DFT results

Ta diffusion along the Σ13 (31-40)[0001] symmetric tilt grain boundary in hcp Ru | DFT (r2SCAN) (remark: this method missed its lab check; may depend on the cell's width) | tantalum interstitial or interstitialcy migration barrier in the [0001] direction: 1.54 eV | tantalum interstitial or interstitialcy migration barrier in the [5-720] direction: 1.97 eV